DFT results

WVS2Se2 (P3m1), +2% biaxial strain in the (0001) plane; PBE+D3(BJ); V/N: 19 Å3/atom